First-principles data

formula & space group & functional & ΔE$_{mix}$ vs. I$\bar{4}$2m Ag$_{2}$CdGeTe$_{4}$ and I$\bar{4}$2m Ag$_{2}$CdGeSe$_{4}$ [meV atom⁻¹] \\
\hline
CdAg$_{2}$GeTeSe$_{3}$ & Cm, #8 & MS0 & 6.777 \\